DFT results

harmonic transition-state theory on RPBE//rev-vdW-DF2 run on the reaction Ru(C2H5)Cp(CO)2* → Ru(CH3CH)Cp(CO)2* + H* on Ru(0001) precovered with 3.8 NH per nm², 1.59 nm² cell (remark: may be too fast, as any rise to the separated fragments isn't counted) finished: log10(reaction probability per collision from the gas) at 300 °C, site blocking by the layer ignored = -13.7
harmonic transition-state theory on optB88-vdW//rev-vdW-DF2 run on dissociation of adsorbed HCOOH into adsorbed HCOO and H on F-precovered Mo(110) (10.7 F atoms per nm²), A = 1.12 nm² (remark: the same calculation in rev-vdW-DF2 missed its lab check on clean surfaces' barriers; the layer has a lower arrangement that the search missed; the barrier may be too high, as the path starts above the reactants' lowest state; any barrier to entering the layer is left out) finished: log10(reaction probability per collision from the gas) at 300 °C, site blocking by the layer ignored = 0.0